| formula | space group | case | theory | result |
|---|---|---|---|---|
| Y2AgPO2 | P6_3/mmc, no. 194 | - | r2SCAN meta-GGA | K0 117 GPa |
| beta-SeO2 | Pmc21 | (110) surface | r²SCAN+rVV10 | surface formation energy 0.37 J/m^2 |
| K2Zn2PdO4 | P4_2/m, no. 84 | - | r2SCAN meta-GGA | calculated density 4.55 g cm⁻³; E_hull (compound itself excluded from the hull) 87 meV/atom; E_coh per atom 3.54 eV per atom |
| Zr2Mo3C5(10-10) slab | P-6m2, no. 187 | - | DFT-LDA | surface formation energy 3.11 J/m^2 |